Computed values

Formula & Space group & Theory & Magnetization M [μB/atom] \\
\hline
LiCuAl & Imma & r²SCAN & 0.00 \\
BHS & R3m, #160 & r²SCAN+rVV10 & 0.00 \\
RbAg3S2 & P-3m1 & r²SCAN+rVV10 & 0.00 \\
NiCd & P4/mmm, #123 & r²SCAN & 0.00 \\
LiCdIn & P-6m2, #187 & r²SCAN & 0.00 \\
LaPt2Si2 & P4/nmm, #129 & r²SCAN & 0.00 \\
Ti2V2BeC4 & P3m1, #156 & DFT-LDA & 0.00 \\
CsLi2TlI4 & P-4m2, #115 & r²SCAN & 0.00 \\
Fe2Be & I4/mmm, #139 & r²SCAN & 1.59 \\
Li2Bi & Cmcm & r²SCAN+rVV10 & 0.00 \\
Rb2GeS3 & C2/m, #12 & r²SCAN+rVV10 & 0.00 \\
Mg2Ir3Ge & R-3m & GGA-PBEsol & 0.00 \\
Ca3SiO & R-3m, #166 & HSE & 0.00 \\
Zr3Cu4Ge2 & P-62m, #189 & r²SCAN & 0.00 \\
Na6SeI & Amm2, #38 & r²SCAN+rVV10 & 0.00 \\
cubic perovskite TlMnCl3 & Pm-3m & r²SCAN+U+rVV10 & 0.00 \\
Cs2AgCuO2 & C2/m, #12 & r²SCAN+rVV10 & 0.00 \\
K3Cu3Sb2 & I-43m, #217 & r²SCAN+rVV10 & 0.00 \\
Be2Al2S5 & P1, #1 & r²SCAN & 0.00 \\
CuMg2SbS4 & R3m, #160 & r²SCAN+rVV10 & 0.00 \\
InSb2Te & R-3m & r²SCAN+rVV10 & 0.00 \\
PtAu & P4/mmm, #123 & r²SCAN & 0.00 \\
Mg2Rh4TlPb & P4/mmm, #123 & r²SCAN & 0.00 \\
LaBe2Al & R3m, #160 & GGA-PBEsol & 0.00 \\
Zn2ScInS4 & R-3m & r²SCAN+rVV10 & 0.00 \\
GeH (germanium monohydride) & P6_3/mmc, #194 & HSE06+D3 & 0.00 \\
NaPbLaI3Br3 & P3, #143 & GGA-PBE & 0.00 \\
NiZn & Cmmm, #65 & r²SCAN & 0.00 \\
Hf3C & P6_3/mmc, #194 & r²SCAN & 0.00 \\
Ti2CuN & P6_3/mmc, #194 & r²SCAN & 0.00 \\
Lu2AuN2 & I4/mmm, #139 & r²SCAN & 0.00 \\
zinkosite (zinc sulfate) & - & r²SCAN & 0.00 \\